Compound, Space group, Case, Theory, Unit cell dimension a [Å], Cell length b [Å], Cell parameter along the c axis [Å], ρ_calc [g cm⁻³], Mean nearest-neighbour distance [Å], Shortest Mo–neighbor distance in the first coordination shell [Å]
MgMoSe4, C2/c, +1.5% biaxial strain in the (010) plane, r2SCAN+rVV10, 7.534, 15.24, 6.321, 4.865, 2.448, 2.301